DFT results

## Gd2S3-type Sc₂O₃(100) surface, 8.4 Å thick
DFT (PBEsol) results
conduction band minimum below the vacuum level: 3.74 eV

## LaFe₂AlO₆(100) surface (Imm2), 11.1 Å thick
r2SCAN meta-GGA results
conduction band minimum below the vacuum level: 4.99 eV

## Ga₃Al₂N₂P₃(100) surface (I-4m2), 5.4 Å thick
HSE12s results
conduction band minimum below the vacuum level: 4.68 eV

## ScBi4SbTe9 (Cm), sheet, 1 layer
r2SCAN+D3(BJ) results
remark: doubtful
conduction band minimum below the vacuum level: 4.27 eV